First-principles data

We ran DFT (r2SCAN) on an O atom (bonded to 1 In, 1 Ga and 2 Zn; 3.56 Å from the defect) at an O vacancy (charge +2; the missing O was bonded to 1 In, 1 Ga and 2 Zn; nearest metals Zn at 1.9 Å, Ga at 2.0 Å, Zn at 2.4 Å, In at 2.5 Å and Ga at 3.2 Å) in amorphous InGaZnO$_4$ (remark: such values missed their lab check; a learned potential made the glass) and found that its ¹⁷O quadrupole coupling constant (C_Q) is -1.95 MHz and its electric-field-gradient (EFG) asymmetry η is 0.53. When monolayer SnS2 on a polar monolayer of CuBiP2S6 (√3×√3 on 1×1 cells, rotated by 30°, the polar layer strained to fit, the polar layer's dipole towards SnS2, which lies on its side with the Cu) is calculated with optB86b-vdW (remark: not checked against measurements), the valence-band maximum (VBM) vs. vacuum above the slab is -6.142 eV and the CBM energy referenced to the top-surface vacuum level is -5.372 eV. When Pb$_{Zn}$ in zinc-blende ZnS (F-43m) (lowest formation energy configuration for each q) is calculated with DD-r2SCAN (remark: not checked against measurements), the E(+/0) - E$_{VBM}$ is 1.35 eV, the dε(+1/0)/dP, referenced to the VBM is 12 meV/GPa and the rate of change with pressure of E$_C$ − E$_T$ for the (+1/0) level is 50 meV/GPa. When the reaction NH3* + Cl* → NH2* + HCl* on Al-terminated Ni2Al3(10-11) is calculated with rev-vdW-DF2, the d(N–H) at the transition state for the bond being cleaved is 1.78 Å, the d$_{TS}$(H-Cl), forming bond is 1.37 Å, the ν$_{imag}$ of the transition state (magnitude, slab frozen) is 164 cm-1, the q$_{Bader}$(ads) at the TS is -0.93 e and the ZPE correction to E$_a$,fwd is -0.14 eV.